Computed values

[HSE06 with independent particles] rhombohedral BiFeO3 (R3c): Abbe number ν_d calculated with HSE06 bands = 15.0, electronic dielectric constant ε_∞ (HSE06, IPA) = 5.73, absorption coefficient α at λ = 193 nm from the HSE06 band structure = 89.09 per μm
[HSE06 with independent particles] zirconium tin oxide Zr₂SnO₆ (P-31m, trigonal): Abbe number ν_d calculated with HSE06 bands = 35.4, electronic dielectric constant ε_∞ (HSE06, IPA) = 4.09, absorption coefficient α at λ = 193 nm from the HSE06 band structure = 54.67 per μm
[HSE06 with independent particles] ordered Mg₀.₂₅Zn₀.₇₅O (Cm, monoclinic): Abbe number ν_d calculated with HSE06 bands = 19.3, electronic dielectric constant ε_∞ (HSE06, IPA) = 3.23, absorption coefficient α at λ = 193 nm from the HSE06 band structure = 19.37 per μm
[HSE06 with independent particles] calcite-type FeBO3 (R-3c): Abbe number ν_d calculated with HSE06 bands = 18.1, electronic dielectric constant ε_∞ (HSE06, IPA) = 3.95, absorption coefficient α at λ = 193 nm from the HSE06 band structure = 36.40 per μm
[HSE06 with independent particles] calcium manganese oxide Ca₃MnO₄ (C2/m, monoclinic): Abbe number ν_d calculated with HSE06 bands = 41.1, electronic dielectric constant ε_∞ (HSE06, IPA) = 3.39, absorption coefficient α at λ = 193 nm from the HSE06 band structure = 24.77 per μm
[HSE06 with independent particles] thallium molybdenum fluoride TlMoF₄ (C2/c, monoclinic): Abbe number ν_d calculated with HSE06 bands = 31.5, electronic dielectric constant ε_∞ (HSE06, IPA) = 3.02, absorption coefficient α at λ = 193 nm from the HSE06 band structure = 40.76 per μm
[HSE06 with independent particles] lithium bismuth sulfide Li₃BiS₃ (R-3, rhombohedral): Abbe number ν_d calculated with HSE06 bands = 9.7, electronic dielectric constant ε_∞ (HSE06, IPA) = 6.16, absorption coefficient α at λ = 193 nm from the HSE06 band structure = 86.21 per μm
[HSE06 with independent particles] double perovskite Ba₂NiMoO₆ (Fm-3m, cubic): Abbe number ν_d calculated with HSE06 bands = 17.5, electronic dielectric constant ε_∞ (HSE06, IPA) = 5.06, absorption coefficient α at λ = 193 nm from the HSE06 band structure = 38.09 per μm